First-principles data

| Compound | Space group | Theory | Result |
|---|---|---|---|
| NaRaBS3 | C2/m | r2SCAN | number of 2p electrons per boron atom in filled states 2.3; number of 3p electrons per sulfur atom in filled states 4.9; mean energy of the filled sulfur 3p states measured from the valence band edge -2.01 eV |
| Sc₃CuGa₅ | P6̄2m, No. 189 | r2SCAN | number of 3d electrons per scandium atom in filled states 1.9; centre of gravity of the occupied Sc 3d states with respect to the Fermi energy -2.06 eV; number of 3d electrons per copper atom in filled states 9.7; centre of gravity of the occupied Cu 3d states with respect to the Fermi energy -4.02 eV; number of 4s electrons per gallium atom in filled states 1.1; centre of gravity of the occupied Ga 4s states with respect to the Fermi energy -7.21 eV |
| TiIrZnAl | F-43m | r2SCAN | number of 3p electrons per aluminum atom in filled states 2.8; mean energy of the filled aluminum 3p states measured from the valence band edge -3.89 eV |
| Ca₃Cm₂Sb₃O₁₄ | P1̄, No. 2 | r2SCAN | number of 5p electrons per antimony atom in filled states 1.1; centre of gravity of the occupied Sb 5p states with respect to the Fermi energy -5.25 eV; number of 2p electrons per oxygen atom in filled states 5.1; centre of gravity of the occupied O 2p states with respect to the Fermi energy -2.87 eV |
| La₃MgN | Pm3̄m, No. 221 | r²SCAN+rVV10 | number of 5d electrons per lanthanum atom in filled states 2.1; centre of gravity of the occupied La 5d states with respect to the Fermi energy -1.23 eV; number of 4f electrons per lanthanum atom in filled states 0.1; centre of gravity of the occupied La 4f states with respect to the Fermi energy -1.67 eV; number of 2p electrons per nitrogen atom in filled states 3.9; centre of gravity of the occupied N 2p states with respect to the Fermi energy -2.80 eV |
| Zr₁₁VO₂₄ | Pmm2, No. 25 | r²SCAN+U | number of 4d electrons per zirconium atom in filled states 1.7; mean energy of the filled zirconium 4d states measured from the valence band edge -4.54 eV; number of 3d electrons per vanadium atom in filled states 2.9; mean energy of the filled vanadium 3d states measured from the valence band edge -3.38 eV; number of 2p electrons per oxygen atom in filled states 4.9; mean energy of the filled oxygen 2p states measured from the valence band edge -3.56 eV |
| Ba₃Ta₂Se₉ | P2₁/c, No. 14 | r²SCAN+rVV10 | number of 5p electrons per barium atom in filled states 6.0; mean energy of the filled barium 5p states measured from the valence band edge -12.76 eV; number of 5d electrons per tantalum atom in filled states 3.7; number of 4p electrons per selenium atom in filled states 4.7; mean energy of the filled selenium 4p states measured from the valence band edge -2.15 eV |
| Eu₂O₂(CO₃) | Cmcm, No. 63 | r2SCAN | number of 5d electrons per europium atom in filled states 1.1; mean energy of the filled europium 5d states measured from the valence band edge -3.04 eV; number of 4f electrons per europium atom in filled states 6.2; mean energy of the filled europium 4f states measured from the valence band edge -1.07 eV; number of 2p electrons per carbon atom in filled states 1.4; mean energy of the filled carbon 2p states measured from the valence band edge -6.99 eV |
| ZnV3(P2O7)2 | P21/c | r²SCAN+U | number of 2p electrons per oxygen atom in filled states 4.9; mean energy of the filled oxygen 2p states measured from the valence band edge -5.94 eV |
| Y₂Sc₅Zr | Pbam, No. 55 | r2SCAN | number of 4d electrons per yttrium atom in filled states 2.4; centre of gravity of the occupied Y 4d states with respect to the Fermi energy -1.05 eV; number of 3d electrons per scandium atom in filled states 1.7; centre of gravity of the occupied Sc 3d states with respect to the Fermi energy -0.84 eV; number of 4d electrons per zirconium atom in filled states 3.2; centre of gravity of the occupied Zr 4d states with respect to the Fermi energy -0.92 eV |
| Zn2Al5 | C2/c | r2SCAN | number of 3d electrons per zinc atom in filled states 9.9; centre of gravity of the occupied Zn 3d states with respect to the Fermi energy -7.94 eV; number of 3p electrons per aluminum atom in filled states 2.3; centre of gravity of the occupied Al 3p states with respect to the Fermi energy -4.44 eV |
| Cs₃Y₃HfS₈ | R3̄m, No. 166 | r²SCAN+rVV10 | number of 5p electrons per cesium atom in filled states 6.0; mean energy of the filled cesium 5p states measured from the valence band edge -7.91 eV; number of 4d electrons per yttrium atom in filled states 1.7; number of 5d electrons per hafnium atom in filled states 2.5; number of 3p electrons per sulfur atom in filled states 4.9; mean energy of the filled sulfur 3p states measured from the valence band edge -1.58 eV |
| C₁₅H₁₃N₃O₂S | P1̄, No. 2 | r²SCAN+rVV10 | number of 2p electrons per carbon atom in filled states 2.8; mean energy of the filled carbon 2p states measured from the valence band edge -5.07 eV; number of 1s electrons per hydrogen atom in filled states 0.7; mean energy of the filled hydrogen 1s states measured from the valence band edge -6.01 eV; number of 2p electrons per oxygen atom in filled states 4.8; mean energy of the filled oxygen 2p states measured from the valence band edge -4.11 eV |
| Sc₂SnN | R3̄m, No. 166 | r2SCAN | number of 3d electrons per scandium atom in filled states 1.7; centre of gravity of the occupied Sc 3d states with respect to the Fermi energy -2.68 eV; number of 5s electrons per tin atom in filled states 1.5; centre of gravity of the occupied Sn 5s states with respect to the Fermi energy -7.54 eV; number of 5p electrons per tin atom in filled states 2.9; centre of gravity of the occupied Sn 5p states with respect to the Fermi energy -2.96 eV |
| C₇H₅KO₅S | P1̄, No. 2 | r²SCAN+rVV10 | number of 3p electrons per potassium atom in filled states 6.0; mean energy of the filled potassium 3p states measured from the valence band edge -10.78 eV; number of 1s electrons per hydrogen atom in filled states 0.6; mean energy of the filled hydrogen 1s states measured from the valence band edge -5.41 eV; number of 2p electrons per carbon atom in filled states 2.7; mean energy of the filled carbon 2p states measured from the valence band edge -4.19 eV |
| Mg₈AgIn₂ | P4/mmm, No. 123 | r2SCAN | number of 4d electrons per silver atom in filled states 9.9; centre of gravity of the occupied Ag 4d states with respect to the Fermi energy -5.63 eV; number of 5s electrons per indium atom in filled states 1.7; centre of gravity of the occupied In 5s states with respect to the Fermi energy -5.60 eV; number of 5p electrons per indium atom in filled states 3.6; centre of gravity of the occupied In 5p states with respect to the Fermi energy -2.52 eV |